Calculated properties

With rev-vdW-DF2, we obtain for the band of the O-H stretch of hydrogen-bonded OH bonded to Hf and Si (mixed with the O-H stretch of hydrogen-bonded OH bonded to Si; one mode per cell) at the reacting site after the step O-HfI3* + H2O → O-HfI2(OH)* + HI (earlier: HfI4 binds at O-H and loses I as HI) on Q³ α-cristobalite SiO2(101) surface (4.9 SiOH nm⁻²) (supercell cross-section 1.6 nm²) (remark: the product may have lower forms) a bond length averaged over the stretching bonds of 0.994 Å.